DFT results

SevenNet-l3i5 (machine-learned potential) gives PdTl2F6 in Fm-3m a volume of 17.9 Å³ per atom.

PET-OMAD-S+D3(BJ) (machine-learned potential) predicts that GaCl2Br in C2/m (at 6 GPa) has a volume of 22.3 Å³ per atom.

r²SCAN predicts that Ti5Ir in Cmmm has a density of 7.378 g/cm³, a mean distance to the nearest neighbour of 2.688 Å, a lattice constant a of 4.495 Å, a lattice constant b of 13.97 Å, a lattice constant c of 3.093 Å and a mean distance from the Ti site to its first shell of neighbours of 2.892 Å.

PBEsol predicts that Tl2HSeBr in P21/m has a volume of 26.3 Å³ per atom.

PBEsol predicts that Sn3Si5 in I-42m has a hole mass (harmonic mean over directions) of 0.134 m_e, a shear modulus (Hill average) of 42.54 GPa, a Young's modulus (Hill average) of 105.8 GPa, an elastic constant C11 of 110.1 GPa and an elastic constant C12 of 47.47 GPa.

HSE06 predicts that LaGe5 in Immm has a density of states within about 0.4 eV of the Fermi level of 0.340 states/eV per atom.

PBEsol+DMFT gives ZrTaMn2 in Cmmm a largest lasting moment of a d shell in the paramagnet of 0.320 μB, a largest instantaneous moment of a d shell of 1.873 μB and a mass enhancement of the quasiparticles of 1.382.

PBEsol gives ZnGeO3 ilmenite (-2.4% equibiaxial strain in (0001)) an energy relative to the unstrained cell of 16.30 meV/atom and a mean in-plane stress, positive in tension of -11.22 GPa.

PBEsol gives SrPtTeO6 in P312 (remark: without LO-TO splitting) a highest zone-center phonon frequency of 657 cm⁻¹.

PET-OMAD-S (machine-learned potential) gives Mg2HfTiN4 in P2/m (+0.5% uniaxial strain along [001]) an energy relative to the unstrained cell of 0.337 meV/atom and a uniaxial stress, positive in tension of 2.052 GPa.

PBEsol predicts that Rb2InBiI6 in R3 has a lattice constant a of 8.644 Å, a lattice constant c of 21.55 Å, a density of 4.488 g/cm³, a mean distance to the nearest neighbour of 3.214 Å, a shortest distance from I to its first shell of neighbours of 3.073 Å and a longest distance from I to its first shell of neighbours of 3.263 Å.

PBEsol predicts that Cd2Sn2SSe2Te in Pmm2 (lattice parameters set to Sn2Pb2SSe2Te values) has a density of states within about 0.2 eV of the Fermi level of 0.208 states/eV per atom.

r²SCAN+D3(BJ) predicts that HfPtSSe3 in P3m1 has a lowest optical phonon at the zone centre (negative if imaginary) of 22.72 cm⁻¹.

r²SCAN predicts that Ba2HfZrO6 in Fm-3m (-1% equibiaxial strain in (001)) has a density of 7.362 g/cm³, a mean distance to the nearest neighbour of 2.242 Å, a shortest distance from Zr to its first shell of neighbours of 2.083 Å, a longest distance from Zr to its first shell of neighbours of 2.117 Å and a strain normal to the (001) plane of 0.540 %.

Stillinger-Weber (force field) predicts that Cd2Zn3S2Se3 in R3m (+2% equibiaxial strain in (11-20)) has a volume of 24.1 Å³ per atom.

LDA gives GeSbSe3 in R-3 a volume of 25.2 Å³ per atom.